Computed values

formula, symmetry, case, theory, remark, result
Cs2VBr6, Fm-3m, "Te substituting for Br, 1 in 24", HSEsol, -, M_tot per cell 3 μB; maximum local spin moment 1.769 μB
BaPtGa(001) slab, "P2₁3, no. 198", 13.6 Å film, DFT (r2SCAN), -, average distance from each atom to its closest neighbor 2.659 Å; extent of the slab's atomic coordinates along the surface normal 11.96 Å; shortest interatomic contact 2.390 Å
Ti₃Co₂Ga₃, "P31m, no. 157", "Ga_{Ti}× center, 24-atom cell", hybrid DFT (HSE06), -, electronic density of states near the Fermi level (within about 0.4 eV) 0.323 states/eV per atom
CsCdInP₂(100) slab, "C2/m, no. 12", 6.8 Å film, hybrid DFT (HSE06), -, computed minimum direct band gap 1.570 eV
Ru3Pt5, P4/mmm, -, PET-OMat-S (machine-learned potential), -, V/N 14.9 Å^3/atom
NbNi₅, "F4̄3m, no. 216", -, HSEsol, -, electronic density of states near the Fermi level (within about 0.4 eV) 0.473 states/eV per atom
NbNi(101) slab, "P4/mmm, no. 123", 13.2 Å film, BEEF-vdW, -, surface energy per unit area 2.25 J m⁻²
YPtAs, "P6₃/mmc, no. 194", "Asᵢ× center, 36-atom cell, from the pure elements", hybrid DFT (HSE06), doubtful: it includes the strain energy of another functional's geometry, formation enthalpy 1.14 eV
Sc₂ZrCoCu₂Al₃, "Amm2, no. 38", -, PET-OMat-S (machine-learned potential), -, formation energy -0.48 eV atom⁻¹
Sr4Mn3ReSi4, I-42m, -, DFT (r2SCAN), -, formation energy -0.38 eV atom⁻¹
Sc5Sb4Se, I4/m, -, DFT (r2SCAN), -, electronic density of states near the Fermi level (within about 0.4 eV) 0.289 states/eV per atom
Y₃Zn, "Cmmm, no. 65", -, DFT-PBEsol, -, K_0 49 GPa
MgZnGeSi₂O₈, "Cm, no. 8", -, rigid-ion Morse (force field), -, V/N 10.4 Å^3/atom
A15 V₃Co, -, "Al_{V} center, 1 in 24", hybrid DFT (HSE06), -, electronic density of states near the Fermi level (within about 0.4 eV) 0.478 states/eV per atom
TbH2O2Cl, P21/m, -, hybrid DFT (HSE06), not the ground state, net magnetization 1.00 Bohr magnetons per atom
1T-TaS₂, "P3̄m1, no. 164", "Na_{Ta} center, 25% Na", TM, -, electronic density of states near the Fermi level (within about 0.4 eV) 0.253 states/eV per atom